Simulation summary

Crystal, Symmetry, Functional, Result
La7BaAs6S2, "Pmmm, orthorhombic", r2SCAN+rVV10, γ (most stable face and termination) 0.42 J m⁻²; work function Φ for the most stable facet and termination 1.44 eV
Al4W24BaGe2B24, "P-42m, tetragonal", r²SCAN, γ (most stable face and termination) 0.61 J m⁻²